Simulation summary

We ran DFT-r2SCAN on Au6SnGe2 (C2/m) and found that its formation energy from the elements is 0.05 eV atom⁻¹.
We ran DFT-r2SCAN on Zr2Fe3Ga (P63/mmc) and found that its formation energy from the elements is -0.33 eV atom⁻¹.
We ran r2SCAN+rVV10 on K2LiTmCl6 (P21/c) and found that its formation energy from the elements is -2.47 eV atom⁻¹.
When Nb2Ni2Ir (P4/mbm) is calculated with DFT-r2SCAN, the formation energy from the elements is -0.39 eV atom⁻¹.
When C18H33N3O5 (P1) is calculated with r2SCAN+rVV10, the formation energy from the elements is -0.26 eV atom⁻¹.
We ran DFT-r2SCAN on SrCoGa3 (P63/mmc) and found that its formation energy from the elements is -0.34 eV atom⁻¹.
When La2Cu4GaSi3 (P-4m2) is calculated with DFT-r2SCAN, the formation energy from the elements is -0.56 eV atom⁻¹.
When TaPt6Zn (P4/mmm) is calculated with DFT-r2SCAN, the formation energy from the elements is -0.64 eV atom⁻¹.
When BaAu4Ga (C2/m) is calculated with DFT-r2SCAN, the formation energy from the elements is -0.50 eV atom⁻¹.
We ran DFT-r2SCAN on strontium hydride fluoride (Pnma) and found that its formation energy from the elements is -2.44 eV atom⁻¹.
When (C2H6OS)(CH2Cl2) (P-1) is calculated with r2SCAN+rVV10, the formation energy from the elements is -0.31 eV atom⁻¹.
When Cs2Li2ThSe4 (C2/m) is calculated with r2SCAN+rVV10, the formation energy from the elements is -1.73 eV atom⁻¹.